Simulation summary

With rev-vdW-DF2, we obtain for Bi substituting for S in TiPtS2Se2 (P-3m1) (1 in 8) a substitution energy of 1.9 eV. With PBE, we obtain for neutral Vac(In) in wurtzite indium monoarsenide (under -3% of biaxial strain in the (0001) plane, 36-atom cell, In-rich) (remark: doubtful) an E_form of 2.5 eV.